Formula & Symmetry & Case & Functional & Remark & Result & measured \\
\hline
tetragonal TiV2 & #139 & - & AM05 & - & density of states within about 0.2 eV of the Fermi level 1.540 states/eV per atom; mean Fermi velocity 2.763 10⁵ m/s & - \\
orthorhombic TaAlRu3 & #63 & - & DFT-r2SCAN & - & density of states within about 0.2 eV of the Fermi level 0.530 states/eV per atom & - \\
cubic Ba4O3F & #221 & - & DFT-HSE06 & - & density of states within about 0.2 eV of the Fermi level 0.212 states/eV per atom & - \\
Ru2GaGe & Fm-3m & - & revTPSS & - & density of states within about 0.2 eV of the Fermi level 0.550 states/eV per atom; mean Fermi velocity 5.116 10⁵ m/s & - \\
tetragonal FeCo2PdN & #123 & [110]–[001] shear strain: +3.38% & DFT-PBEsol & - & density of states within about 0.2 eV of the Fermi level 0.918 states/eV per atom; spin polarisation near the Fermi level -59.63 %; largest spin moment on one atom 2.505 μB; energy relative to the unstrained cell 3.454 meV/atom; shear stress 3.054 GPa & - \\
hexagonal Ni5In & #189 & lattice parameters set to Cu5In values & DFT-HSE06 & doubtful: the cell isn't fully relaxed & density of states within about 0.2 eV of the Fermi level 0.370 states/eV per atom; spin polarisation near the Fermi level -31.88 %; largest spin moment on one atom 0.916 μB & - \\
ScZn3 & P63/mmc & - & vdW-DF-cx & - & density of states within about 0.2 eV of the Fermi level 0.485 states/eV per atom & - \\
tetragonal NbAg3 & #129 & - & DFT-PBEsol & - & density of states within about 0.2 eV of the Fermi level 0.578 states/eV per atom; shear modulus (Hill average) 32.10 GPa; Young's modulus (Hill average) 89.01 GPa; elastic constant C11 150.1 GPa; elastic constant C12 142.2 GPa; elastic constant C13 102.2 GPa & - \\
Ti2AgCu & P4mm & on the lattice of Hf2AgCu & DFT (LDA) & - & density of states within about 0.2 eV of the Fermi level 0.669 states/eV per atom; mean Fermi velocity 3.481 10⁵ m/s & - \\
monoclinic Ca4Pd4ZnHg & #12 & - & r²SCAN+SOC & - & density of states within about 0.2 eV of the Fermi level 0.411 states/eV per atom & - \\
Hf3TiCN3 & Pmm2 & - & DFT-PBEsol & doubtful: the k-mesh, or the interpolation on it, may be too coarse & density of states within about 0.2 eV of the Fermi level 0.319 states/eV per atom & - \\
tetragonal ZrNi2Si2 & #139 & uniaxial strain ε = -0.75% along [001] & DFT-HSE06 & - & density of states within about 0.2 eV of the Fermi level 0.351 states/eV per atom; energy relative to the unstrained cell 0.284 meV/atom; uniaxial stress, positive in tension -1.142 GPa & - \\
Zn3Al5 & Cmmm & - & DFT-PBEsol & - & density of states within about 0.2 eV of the Fermi level 0.336 states/eV per atom & - \\
hexagonal Pt & #194 & - & DFT-PBEsol & - & density of states within about 0.2 eV of the Fermi level 1.754 states/eV per atom; mean Fermi velocity 3.363 10⁵ m/s; shear modulus (Hill average) 65.15 GPa; Young's modulus (Hill average) 181.7 GPa; energy relative to the fcc structure 30.21 meV/atom; Poisson's ratio (Hill average) 0.395 & Pt (Fm-3m): shear modulus 61 GPa (polycrystal, 291 K, pure, cast), Poisson's ratio 0.39; Pt (fcc, Fm-3m): Young's modulus 170 GPa \\
orthorhombic Ir2In2B & #71 & - & DFT-PBEsol & - & density of states within about 0.2 eV of the Fermi level 0.322 states/eV per atom; shear modulus (Hill average) 70.73 GPa; Young's modulus (Hill average) 186.2 GPa; Poisson's ratio (Hill average) 0.316; longitudinal speed of sound in a polycrystal 4.458 km/s; transverse speed of sound in a polycrystal 2.312 km/s & - \\
tetragonal ZrIn2Al & #119 & - & LAK & - & density of states within about 0.2 eV of the Fermi level 0.345 states/eV per atom; mean Fermi velocity 6.522 10⁵ m/s & - \\
Ni2AuSn2 & P3m1 & at 9 GPa & DFT-PBEsol & - & density of states within about 0.2 eV of the Fermi level 0.379 states/eV per atom & - \\
orthorhombic SrZnInGa2 & #44 & - & rSCAN & - & density of states within about 0.2 eV of the Fermi level 0.259 states/eV per atom & - \\
hexagonal Zr6GaGe & #187 & - & vdW-DF-cx & doubtful & density of states within about 0.2 eV of the Fermi level 0.620 states/eV per atom & - \\
rhombohedral ordered Si0.5Ge0.3Sn0.2 & #160 & - & SCAN+rVV10 & - & density of states within about 0.2 eV of the Fermi level 0.061 states/eV per atom & - \\
SrZn2GaSi & I4mm & - & MS0 & - & density of states within about 0.2 eV of the Fermi level 0.236 states/eV per atom & - \\
tetragonal TiRh2Ni & #123 & - & WC & - & density of states within about 0.2 eV of the Fermi level 0.923 states/eV per atom; mean Fermi velocity 3.347 10⁵ m/s & - \\
cubic MnRuNiAl & #216 & uniaxial strain ε = +2.25% along [001] & r²SCAN+SOC & - & density of states within about 0.2 eV of the Fermi level 0.420 states/eV per atom; largest spin moment on one atom 3.496 μB; largest orbital moment on one atom, in size 0.028 μB & - \\
Ag3CuAl6 & P-3m1 & - & DFT-PBEsol & - & density of states within about 0.2 eV of the Fermi level 0.252 states/eV per atom & - \\